{"compound": "dissociative electron attachment to gas-phase CH2FBr yielding F⁻ and CH2Br", "method": "PBE0-D3(BJ)//ωB97X-D3(BJ)", "remark": "not checked against measurements", "thermochemical threshold energy at 0 K [eV]": 1.35}
{"compound": "formation of the CF2CFCF2⁺/F⁻ ion pair in electron collisions with free C3F6 molecules", "system": "parent molecule: hexafluoropropene", "method": "PBE0-D3(BJ)//ωB97X-D3(BJ)", "remark": "not checked against measurements", "thermochemical threshold energy at 0 K [eV]": 9.41}
{"compound": "reaction NbOF3(g) + e⁻ → NbF3⁻(g) + O(g)", "method": "PBE0-D3(BJ)//ωB97X-D3(BJ)", "remark": "not checked against measurements; a ground state's spin is unsure", "thermochemical threshold energy at 0 K [eV]": 6.64}
{"compound": "AlBr3⁻ formation by DEA to AlBr3(py) with loss of pyridine in the gas phase", "system": "py: pyridine", "method": "B2GP-PLYP-D3(BJ)//ωB97X-D3(BJ)", "remark": "not checked against measurements", "thermochemical threshold energy at 0 K [eV]": 0.27}
{"compound": "C2H3⁻ formation by dissociative electron capture in gaseous TeH(vinyl) with loss of neutral TeH", "method": "B2GP-PLYP-D3(BJ)//ωB97X-D3(BJ)", "remark": "not checked against measurements", "thermochemical threshold energy at 0 K [eV]": 1.97}
{"compound": "gas-phase dissociative ionization e⁻ + GaH2Et → GaHEt + H⁺ + 2 e⁻", "method": "B2GP-PLYP-D3(BJ)//ωB97X-D3(BJ)", "remark": "not checked against measurements", "thermochemical threshold energy at 0 K [eV]": 16.91}
{"compound": "dissociative ionization of gaseous YOBr into YBr + O⁺ + 2 e⁻ by electron impact", "method": "ωB97M-V//ωB97X-D3(BJ)", "remark": "not checked against measurements", "thermochemical threshold energy at 0 K [eV]": 20.38}
{"compound": "gas-phase dissociative electron attachment e⁻ + c-C4F8 → c-C4F7⁻ + F", "system": "parent molecule: octafluorocyclobutane", "method": "r²SCAN-D4//ωB97X-D3(BJ)", "remark": "not checked against measurements", "thermochemical threshold energy at 0 K [eV]": 1.74}
{"compound": "gas-phase dissociative ionization e⁻ + Si(CH2Ph)(OMe)3 → Si(OMe)3 + CH2Ph⁺ + 2 e⁻", "method": "r²SCAN-D4//ωB97X-D3(BJ)", "remark": "not checked against measurements", "thermochemical threshold energy at 0 K [eV]": 10.60}
{"compound": "dissociative electron attachment to gas-phase CH3F yielding F⁻ and CH3", "method": "r²SCAN-D4//ωB97X-D3(BJ)", "remark": "not checked against measurements", "thermochemical threshold energy at 0 K [eV]": 1.23}
{"compound": "gas-phase dissociative ionization e⁻ + InMe3(NHMe2) → InMe3 + HNMe2⁺ + 2 e⁻", "method": "PBE0-D3(BJ)//ωB97X-D3(BJ)", "remark": "not checked against measurements", "thermochemical threshold energy at 0 K [eV]": 8.80}
{"compound": "RuCl2(CO)⁻ formation through loss of neutral CO in DEA to gaseous RuCl2(CO)2", "method": "ωB97M-V//ωB97X-D3(BJ)", "remark": "not checked against measurements", "thermochemical threshold energy at 0 K [eV]": -1.76}
{"compound": "dissociative ionization of gaseous TiCl(NH2)3 into Ti(NH2)3 + Cl⁺ + 2 e⁻ by electron impact", "method": "CCSD(T)//ωB97X-D3(BJ)", "remark": "not checked against measurements; some of this molecule's thresholds have a large triples correction", "thermochemical threshold energy at 0 K [eV]": 17.53}
{"compound": "gas-phase dissociative ionization e⁻ + RhCp(CO) → Rh(CO) + Cp⁺ + 2 e⁻", "method": "r²SCAN-D4//ωB97X-D3(BJ)", "remark": "not checked against measurements; a ground state's spin is unsure", "thermochemical threshold energy at 0 K [eV]": 11.22}
{"compound": "reaction Ru(CO)(NH3)(g) + e⁻ → Ru(CO)⁻(g) + NH3⁺(g) + e⁻", "method": "ωB97M-V//ωB97X-D3(BJ)", "remark": "not checked against measurements", "thermochemical threshold energy at 0 K [eV]": 10.37}
{"compound": "gas-phase ion-pair formation e⁻ + CaMe2 → CaMe⁺ + CH3⁻ + e⁻", "method": "CCSD(T)//ωB97X-D3(BJ)", "remark": "not checked against measurements", "thermochemical threshold energy at 0 K [eV]": 7.65}
{"compound": "dissociative ionization of gaseous WF4Cl2 into WF4Cl + Cl⁺ + 2 e⁻ by electron impact", "method": "PBE0-D3(BJ)//ωB97X-D3(BJ)", "remark": "not checked against measurements", "thermochemical threshold energy at 0 K [eV]": 15.94}
{"compound": "gas-phase ion-pair formation e⁻ + InCl2(OMe) → InCl2⁻ + OCH3⁺ (rearranged) + e⁻", "method": "PBE0-D3(BJ)//ωB97X-D3(BJ)", "remark": "not checked against measurements", "thermochemical threshold energy at 0 K [eV]": 6.80}
{"compound": "gas-phase dissociative ionization e⁻ + Te(tBu)F → Te(tBu)⁺ + F + 2 e⁻", "method": "CCSD(T)//ωB97X-D3(BJ)", "remark": "not checked against measurements", "thermochemical threshold energy at 0 K [eV]": 11.62}
{"compound": "the gas-phase ion-pair formation e⁻ + SnMe3(NMe2) → SnMe2(NMe2)⁺ + CH3⁻ + e⁻", "method": "r²SCAN-D4//ωB97X-D3(BJ)", "remark": "not checked against measurements", "thermochemical threshold energy at 0 K [eV]": 8.68}
{"compound": "SnF(g) + e⁻ → Sn⁻(g) + F(g)", "method": "CCSD(T)//ωB97X-D3(BJ)", "remark": "not checked against measurements", "thermochemical threshold energy at 0 K [eV]": 3.66}
{"compound": "gas-phase dissociative ionization e⁻ + InF3(SMe2) → InF2(SMe2)⁺ + F + 2 e⁻", "method": "ωB97M-V//ωB97X-D3(BJ)", "remark": "not checked against measurements", "thermochemical threshold energy at 0 K [eV]": 11.95}
{"compound": "gas-phase ion-pair formation e⁻ + InMe2(NiPr2) → InMe(NiPr2)⁺ + CH3⁻ + e⁻", "method": "ωB97M-V//ωB97X-D3(BJ)", "remark": "not checked against measurements", "thermochemical threshold energy at 0 K [eV]": 8.23}
{"compound": "gas-phase dissociative ionization e⁻ + Mo(iPrCp)2H → Mo(iPrCp)2⁺ + H + 2 e⁻", "method": "B2GP-PLYP-D3(BJ)//ωB97X-D3(BJ)", "remark": "not checked against measurements", "thermochemical threshold energy at 0 K [eV]": 8.37}
{"compound": "the gas-phase dissociative electron attachment e⁻ + SiF2(OSiH3) → SiF2⁻ + SiH3O", "method": "B2GP-PLYP-D3(BJ)//ωB97X-D3(BJ)", "remark": "not checked against measurements", "thermochemical threshold energy at 0 K [eV]": 3.48}
{"compound": "gas-phase ion-pair formation e⁻ + AlCpH2 → AlCpH⁺ + H⁻ + e⁻", "method": "CCSD(T)//ωB97X-D3(BJ)", "remark": "not checked against measurements", "thermochemical threshold energy at 0 K [eV]": 8.00}
{"compound": "gas-phase dissociative electron attachment e⁻ + HMe-amd → CH3NCCH3 + NHMe⁻", "system": "parent molecule: N,N'-dimethylacetamidine", "method": "r²SCAN-D4//ωB97X-D3(BJ)", "remark": "not checked against measurements", "thermochemical threshold energy at 0 K [eV]": 3.38}
{"compound": "gas-phase ion-pair formation e⁻ + CH2NH2 → CH2=NH⁺ + H⁻ + e⁻", "system": "parent molecule: aminomethyl radical", "method": "ωB97M-V//ωB97X-D3(BJ)", "remark": "not checked against measurements", "thermochemical threshold energy at 0 K [eV]": 10.67}
{"compound": "gas-phase ion-pair formation e⁻ + Rh(hfac)(C2H4)2 → Rh(hfac)(C2H4)⁻ + C2H4⁺ + e⁻", "system": "hfac: hexafluoroacetylacetonato", "method": "B2GP-PLYP-D3(BJ)//ωB97X-D3(BJ)", "remark": "not checked against measurements", "thermochemical threshold energy at 0 K [eV]": 10.30}
{"compound": "dissociative electron attachment to gas-phase SiFI yielding I⁻ and SiF", "method": "r²SCAN-D4//ωB97X-D3(BJ)", "remark": "not checked against measurements", "thermochemical threshold energy at 0 K [eV]": 0.13}
{"compound": "gas-phase dissociative electron attachment e⁻ + MgCl(OtBu) → MgCl⁻ + OtBu", "method": "B2GP-PLYP-D3(BJ)//ωB97X-D3(BJ)", "remark": "not checked against measurements", "thermochemical threshold energy at 0 K [eV]": 2.68}
{"compound": "gas-phase dissociative ionization e⁻ + SnMe2(SiH3) → SnMe(SiH3) + CH3⁺ + 2 e⁻", "method": "B2GP-PLYP-D3(BJ)//ωB97X-D3(BJ)", "remark": "not checked against measurements", "thermochemical threshold energy at 0 K [eV]": 11.51}